## NbO2I [P21/m]
optB86b-vdW results
density: 5.40 g/cm³
energy above competing phases: -18 meV/atom